DFT results

compound	space group	system	method	remark	result
Ta self-diffusion along the Σ5 (310)[001] symmetric tilt grain boundary in bcc Ta	-	-	r²SCAN	this method missed its lab check	vacancy migration barrier along [001] (Ta vacancy) 1.19 eV; vacancy migration barrier along [1-30] (Ta vacancy) 1.19 eV; tantalum self-interstitial migration barrier, [001] direction 0.84 eV; tantalum self-interstitial migration barrier, [1-30] direction 0.84 eV
surface reaction Ti(NH2)F2(ads) + H(ads) → Ti(NH2)F(ads) + HF(ads) on N/Ti-terminated TiN(100)	-	-	rev-vdW-DF2	freeing the products takes more than this barrier; a reactant or product has no intact minimum	r(Ti···F) of the scissile bond in the transition structure 3.18 Å; F···H distance in the TS geometry (bond making) 1.07 Å; modulus of the imaginary harmonic frequency of the transition structure on a rigid slab 36 cm-1; net Bader charge of the adsorbate at the transition state -0.15 e; zero-point vibrational energy correction to the forward reaction barrier 0.04 eV
bond scission in SiBr4* yielding SiBr3* + Br* on Si-terminated HfSi(210) (axes chosen so that b < c < a)	-	-	rev-vdW-DF2	this method missed its lab check	forward activation barrier from the adsorbed reactant 0.11 eV; ETS relative to the gas-phase reactant -0.80 eV
CrS(g) + e⁻ → Cr⁻(g) + S(g)	-	-	CCSD(T)//ωB97X-D3(BJ)	not checked against measurements	minimum energy thermochemically required for the reaction at 0 K 2.53 eV
H-covered Si(110) surface, apart from the reacting sites	-	reaction Si2H6(g) → SiH3* + SiH3* (dissociative adsorption) at two top atoms that surface each other across a trough (bare Si and bare Si), 1.25 nm² simulation cell	transition-state theory on HSE06-D3(BJ)//r2SCAN+rVV10	r2SCAN+rVV10 missed its lab check on barriers; a barrierless path may exist	log₁₀ of the first-order rate constant for reaction from the adsorbed state, in s⁻¹, at 800 °C 9.3; log₁₀ of the first-order rate constant for reaction from the adsorbed state, in s⁻¹, at 1000 °C 9.6
surface reaction AlH2I_ads → AlHI_ads + H_ads on IrAl(110), Al/Ir termination	-	-	rev-vdW-DF2	this method missed its lab check; a bond is so stretched that an adsorbate may be little more than its pieces	forward activation barrier from the adsorbed reactant 0.10 eV
a free-standing (10-10) film of 6 cation layers cut from wurtzite (P63mc) AlN	-	bare	r2SCAN+rVV10	not checked against measurements	surface energy per unit area (mean of both faces) 2.64 J/m2; energy difference ΔE relative to the bulk P63mc wurtzite polymorph 423.8 meV per cation; absolute vacuum-level difference between the two surfaces 0.00 eV
gaseous PdCl2(cod)	-	cod: 1,5-cyclooctadiene	ωB97M-V//PBE0-D3(BJ)	-	ground-spin-state multiplicity 1
gaseous WCl5(SMe2)⁻	-	triplet, anion of: pentachloro(dimethyl sulfide)tungsten	ωB97X-D3(BJ)	-	center-to-ligand d_min(W–Cl) 2.350 Å; maximum W–Cl distance (central atom to ligand) 2.379 Å; interatomic distance d(W-S) 2.542 Å; narrowest Cl–W–Cl angle 90 °; largest angle subtended at W by two Cl atoms 175 °; min ∠Cl-W-S 87 °
O interstitial in amorphous In-Ga-O (In:Ga = 3:1)	-	peroxo site, q = 0 geometry: d(O–Ga) = 1.95 Å, d(O–In) = 2.22 Å, d(O′–Ga) = 1.93 Å, d(O′–In) = 2.33 Å, EF = EC, vs. ½O2	r²SCAN	a learned potential made the glass; not checked against measurements, and a related check on crystals missed; a single hole may be bound too weakly; one site in one model	formation energy of the defect in the -1 charge state 0.67 eV
β-gallium oxide	C2/m	Ni substituting for Ga, most stable configuration of each charge state	r²SCAN	not checked against measurements	E(0/-) - E_VBM 1.41 eV; pressure coefficient of the (0/-1) charge transition level with respect to the valence band edge 29 meV/GPa; d(EC − ET)/dp, 0/-1 level 16 meV/GPa
wurtzite AlN with La on 16.7% of the cation sites, with the dopants filling adjacent basal planes in turn	-	stress-free, Al40La8N48 cell	LDA	the same calculation in r2SCAN+rVV10 missed its lab check	kt^2 7.5 %
Y4Co3Ga16	P4/mmm	r2SCAN structure	r2SCAN + Boltzmann transport with a constant mean free path	this method missed its lab check; so anisotropic that a polycrystal's value can lie far from the mean	low-field Hall coefficient R0 for H ∥ a at T = 295 K -17.1 ×10⁻¹⁰ m³/C; ordinary part of the weak-field Hall coefficient at 295 K for H//c (RH < 0 if electron-like) 0.674 ×10⁻¹⁰ m³/C; orientationally averaged weak-field ordinary Hall coefficient at 295 K -11.2 ×10⁻¹⁰ m³/C
gas-phase reaction BMe2(iPr) → BHMe2 + propene	-	-	PBE0-D3(BJ)	not checked against measurements	reaction enthalpy ΔHr at T = 298 K 131.6 kJ mol⁻¹; ΔS(298 K, 1 bar) for the reaction 166 J/(mol K)
wurtzite GaN with La on 16.7% of the cation sites	-	(0001) film at +2% biaxial strain, one quasi-random Ga40La8N48 cell	r²SCAN	not checked against measurements	open-circuit longitudinal sound velocity along the c axis 6.76 km/s
SiCl4/GaN(10-10) with Ga–F capping on every top Ga and N–H capping on every top N	-	undissociated, 1.01 molecules/nm²	ωB97M-V//r2SCAN+rVV10	not checked against measurements; at best metastable, as a reacted form is lower in r2SCAN+rVV10	electronic adsorption energy ΔE_ads, exothermic negative -0.54 eV
gas-phase reaction Mg(CF3)Cl → MgCl + CF3	-	-	r2SCAN-D4//PBE0-D3(BJ)	not checked against measurements	bond dissociation enthalpy, ΔH_298 240.4 kJ mol⁻¹
anatase-type TiO2 with a clean exposed (101) plane	-	ordered monolayer of the thiol C12H10S (R-SH → RS* + H*, R = biphenyl-4-yl, H* on a surface anion), Γ = 3.45 molecules nm⁻², 2/cell	rev-vdW-DF2	this kind of calculation missed its lab check; such tilts were far too large; protons moved, so the layer isn't quite the equation's product	average cant angle of the tails, measured from the surface normal 44.5 °
tetragonal P42/nmc Hf0.5Zr0.5O2 with Si substituting 18.8% of the cations	-	zero pressure, one Hf13Zr13Si6O64 SQS	HSE06 on r2SCAN+rVV10 geometries	not checked against measurements; the tetragonal cell is distorted, and is tetragonal only on average	theoretical band gap Eg (counting any defect levels) 5.55 eV
CuCl2 (001) surface	-	reaction Cu(PMe3)* + 2 Cl* → Cu vacancy + CuCl2(PMe3)(g) at a top Cu atom (originally bonded to 4 Cl), in-plane supercell area: 1.67 nm2	HSE06-D3(BJ)//r2SCAN+rVV10	not checked against measurements; a lower magnetic state may exist; a state may be metastable; its electronic state is in doubt	etch product desorption energy 2.63 eV
the gas-phase reaction V(vinyl)4 → V(vinyl)3 + vinyl	-	-	PBE0-D3(BJ)	not checked against measurements	bond dissociation enthalpy, ΔH_298 207.9 kJ mol⁻¹; ΔS(298 K, 1 bar) for the reaction 168 J/(mol K)
gas-phase reaction [Al(NHtBu)3]2 → 2 Al(NHtBu)3	-	-	ωB97M(2)//PBE0-D3(BJ)	not checked against measurements	enthalpy of dissociation at 298 K 222.1 kJ mol⁻¹
surface reaction SiI2OC(CH3)(CHC(CH3)(O))(ads) → SiIOC(CH3)(CHC(CH3)(O))(ads) + I(ads) on MnP-type RhSi(011) with Si termination (lattice parameters b < a < c)	-	-	rev-vdW-DF2	the barrier may be too low, as DFT didn't follow the whole path	r(Si···I) of the scissile bond in the transition structure 3.15 Å; modulus of the imaginary harmonic frequency of the transition structure on a rigid slab 52 cm-1; net Bader charge of the adsorbate at the transition state -1.05 e; zero-point vibrational energy correction to the forward reaction barrier -0.01 eV
O vacancy near the SiO2/Si(001) interface (model 2)	-	0.2 Å from interface 1 on the amorphous SiO2 side	r²SCAN	one site in one model; one charge is only metastable; the same calculation in HSE06 missed its lab check	energy of the +2/+1 charge transition level above the valence-band maximum of silicon -0.46 eV; energy of the +2/0 charge transition level above the valence-band maximum of silicon -1.36 eV; energy of the +1/0 charge transition level above the valence-band maximum of silicon -2.26 eV
amorphous ternary oxide containing indium and zinc in a mole ratio of 1 to 3	-	O atom (bonded to 2 In and 2 Zn; 3.22 Å from the defect) at an O vacancy holding one H (charge +1; as H on metal; the missing O was bonded to 1 In and 3 Zn; nearest metals Zn at 1.9 Å, In at 2.1 Å, Zn at 2.3 Å, Zn at 2.8 Å and Zn at 3.2 Å)	HSE06 on r2SCAN geometries	such values missed their lab check; a learned potential made the glass	¹⁷O C_Q -3.04 MHz
saddle point of the gas-phase SiCl3(CH2CH2CH3) + SiH3OH → SiCl2(OSiH3)(CH2CH2CH3) + HCl reaction	-	singlet path; second reactant: a molecular model of a lone silanol, in its smallest model; surface modeled: silica	ωB97X-D3(BJ)	-	absolute value of the imaginary frequency 203 cm-1; Hirshfeld partial charge summed over the first reactant's atoms -0.18 e
a-InGaZnO (In:Ga:Zn = 1:1:2)	-	Zn atom (neighbours O at 1.81, 1.89 and 2.21 Å; H at 1.75 Å; nearest metal Ga at 2.73 Å; 1.75 Å from the defect) at an O vacancy holding two H (charge +2; as one H on metal and a hydroxyl; the missing O was bonded to 1 In and 3 Zn; nearest metals Zn at 2.0 Å, Zn at 2.0 Å, In at 2.1 Å, Zn at 2.4 Å and Zn at 3.6 Å)	r2SCAN ΔSCF	not checked against measurements; a learned potential made the glass; without the cell's charged background, about 0.2 eV higher per unit of positive charge	Zn 2p core-level binding energy shift relative to the Zn average in the defect-free film 0.44 eV
alpha-alumina	R-3c	Se substituting for O, charge q = 0, n_def = 1×10²⁰ cm⁻³	HSE06 (partly with r2SCAN force constants) + T-matrix and Boltzmann transport	the same calculation in r2SCAN missed its lab check	mean phonon-defect scattering rate τ⁻¹ at 2 THz from the mass perturbation VM alone 0.47 ns⁻¹; mean phonon-defect scattering rate τ⁻¹ at 3 THz from the mass perturbation VM alone 3.3 ns⁻¹; mean phonon-defect scattering rate τ⁻¹ at 4 THz from the mass perturbation VM alone 19 ns⁻¹; mean phonon-defect scattering rate τ⁻¹ at 6 THz from the mass perturbation VM alone 140 ns⁻¹; mean phonon-defect scattering rate τ⁻¹ at 8 THz from the mass perturbation VM alone 68 ns⁻¹; mean phonon-defect scattering rate τ⁻¹ at 12 THz from the mass perturbation VM alone 30 ns⁻¹
clean (110) facet of W	-	isopropoxodimethylaluminium adsorbed on a full inhibitor layer of bis(dimethylamino)dimethylsilane (bound by SiMe2(NMe2)2 → SiC4H12N* + C2H6N*; 1.3 per nm²), 1.48 nm² periodic slab model	transition-state theory on r2SCAN+rVV10	not checked against measurements; with estimated vibrations	kB T² d ln k_des/dT for molecular desorption at 250 °C 0.53 eV; log10 of the frequency factor for molecular desorption in s⁻¹ at 250 °C 17.6; log10[k_des,mol (s⁻¹)] at 150 °C 11.3; log10[k_des,mol (s⁻¹)] at 250 °C 12.5
2H-tungsten diselenide	-	Si substituting for Se	r2SCAN+rVV10 with HSE06 band edges	-	E(0/-) - E_VBM 0.54 eV; E_CBM - E(0/-) 0.97 eV
O at the coincidence interface of Rh(111) with Ti(0001)	-	one solute atom per 1.00 nm², matched at 16:13 surface cells, rotated by 13.9°, Ti strained by 1.6% and 1.6%	PBEsol	the same calculation in r2SCAN missed its lab check; an idealized interface, with no sites tried inside the Ti; a lower structure may exist; the conductor would break within itself first	change in ideal work of separation per segregant atom, Rice-Wang thermodynamic model, segregant on the Rh fracture surface (negative if embrittling) 2.27 eV
gas-phase dissociative ionization e⁻ + SnH2Ph → SnH2⁺ (as loosely held pieces) + Ph + 2 e⁻	-	-	PBE0-D3(BJ)//ωB97X-D3(BJ)	not checked against measurements	minimum energy thermochemically required for the reaction at 0 K 9.92 eV